| compound | space group | theory | volume [Å³/atom] |
|---|---|---|---|
| monoclinic AsSe₂ | C2/m | r2SCAN+rVV10 | 24.8 |
| tetragonal Mn₅Ru₆Sb₅ | I-4 | r²SCAN | 17.7 |